First-principles data

Sb2SSe2, nanosheet, two layers, parallel, Se over S / rev-vdW-DF2 / electron affinity (EA) 5.15 eV
scandium(III) selenide (Sc2Se3), nanosheet, two layers, turned 180°, Se over a deeper Se / r2SCAN+D3(BJ) / electron affinity (EA) 4.88 eV
ordered InSe0.5S0.5, nanosheet, two layers, parallel, S over In / HSE06@PBE (remark: doubtful) / electron affinity (EA) 4.18 eV
germanium phosphide (GeP), nanosheet, two layers, parallel, P over P / r2SCAN+D3(BJ) / electron affinity (EA) 4.54 eV
ZrSeHI, nanosheet, two layers, turned 180°, Se over H / HLE17 (remark: doubtful) / electron affinity (EA) 4.00 eV
NbS2H, nanosheet, two layers, turned 180°, S over S / HSE03 / electron affinity (EA) 4.11 eV
MgSnSi2O6, sheet / r2SCAN+D3(BJ) (remark: doubtful) / electron affinity (EA) 0.58 eV
Ga2TeSe, sheet, two layers, parallel, Se over a hollow / r2SCAN (remark: doubtful) / electron affinity (EA) 3.66 eV
PbAt2, sheet, two layers, parallel, At over Pb / rev-vdW-DF2 / electron affinity (EA) 4.10 eV
Mg2Ga2S5, nanosheet, two layers, parallel, S over a deeper S / r2SCAN+D4 / electron affinity (EA) 3.89 eV
nickel dioxide (NiO2), nanosheet, two layers, parallel, O over Ni / TASK / electron affinity (EA) 6.95 eV
zinc metastannate (ZnSnO3), nanosheet, two layers, parallel, O over Zn / HSE06+D3(BJ) (remark: doubtful) / electron affinity (EA) 5.68 eV
silicon phosphide (SiP), nanosheet / LDA / electron affinity (EA) 4.71 eV
Te2Se, nanosheet, two layers, parallel, Te over Te / HSE12s (remark: doubtful: a label or description may not fit the structure that was computed) / electron affinity (EA) 5.27 eV
SnAt2, nanosheet, two layers, parallel, At over At / LDA / electron affinity (EA) 4.12 eV
PbSnSe2, nanosheet / r2SCAN+rVV10 (remark: doubtful) / electron affinity (EA) 5.01 eV
InGaSe2, sheet, two layers, turned 180°, Se over a hollow / HSE06+D3(BJ) (remark: doubtful) / electron affinity (EA) 3.95 eV
Te2As2S, sheet, two layers, parallel, Te over As / v2-sregTM / electron affinity (EA) 3.96 eV
silicon disulfide (SiS2), nanosheet, two layers, parallel, S over S / rVV10 / electron affinity (EA) 5.34 eV
lutetium oxybromide (LuOBr), nanosheet, two layers, parallel, Br over Lu / r2SCAN+D4 / electron affinity (EA) 3.20 eV
VSe2H, nanosheet, two layers, turned 180°, Se over H / HSE06+D3 / electron affinity (EA) 4.06 eV
CrSCl, sheet / LDA (remark: doubtful) / electron affinity (EA) 5.26 eV
SrH2S2, nanosheet, two layers, parallel, H over S / LDA / electron affinity (EA) 1.89 eV
ordered GeSe0.5Te0.5, nanosheet / mTASK (remark: doubtful) / electron affinity (EA) 2.66 eV